First-principles data

Crystal	System	Theory	Remark	Result
freestanding (001)-oriented Hf0.5Zr0.5O2 thin film 6 cation layers thick, cut from the ferroelectric orthorhombic Pca2_1 phase	polar axis c, Hf and Zr in alternate planes, 1×2 cell, with 2 × (OH⁻ added on the positive face and H⁺ added on the negative face), doped with 1 Ta for Hf and 1 N for O per 53 Å² cell, dopants in the outermost cation layer at the polarization's negative face	LDA on r²SCAN+rVV10 geometries	not checked against measurements	dissolution energy of monoclinic TaON in the host, releasing monoclinic HfO2 -0.401 eV per Ta
freestanding (001)-oriented ZrO2 thin film 6 cation layers thick, cut from the ferroelectric orthorhombic Pca2_1 phase	P along c, 1×2 supercell, 2 × (OH⁻ on the P+ face, H⁺ on the P− face), 1 Ta_Zr and 1 N_O per 53 Å² cell, dopants in the surface cation layer of the P+ face	r²SCAN on r²SCAN+rVV10 geometries	not checked against measurements; includes a lasting rearrangement of the host	dissolution energy of monoclinic TaON in the host, releasing monoclinic ZrO2 -0.704 eV per Ta